DFT results

Ga₂STe₂ (Imm2), (100) slab, 10.3 Å thick / HSEsol+SOC / electron affinity 3.7 eV
LaYAl2 (P4/mmm), (110) surface, 20.6 Å film / HSE06 (remark: doubtful: it includes the strain energy of another functional's geometry) / surface energy 1.1 J/m²
ordered Mg₂Zn₀.₅Cd₀.₅Zr₂ (Cmmm) / r2SCAN / volume 21 Å³ per atom
Au₄Ti (C2/m), point defect Ru_Ti, on 1 of 6 sublattice sites / PBEsol / substitution energy 3.3 eV
ordered Ga₀.₂₅Al₀.₇₅Sb (Pm), neutral point defect V_Ga, 32-atom supercell, referenced to the pure elements / r2SCAN+rVV10 / defect formation energy 2.8 eV
B33 HfPt (Cmcm), neutral Pt vacancy, 24-atom cell / r2SCAN / density of states within about 0.4 eV of the Fermi level 0.530 states/eV per atom
Zn₃RhCa₃ (P1̄) / rev-vdW-DF2 / density of states within about 0.4 eV of the Fermi level 0.602 states/eV per atom
Al₅Zn₂Sr (Immm), (100) slab, 10.4 Å thick / vdW-DF3-opt2 / work function 3.9 eV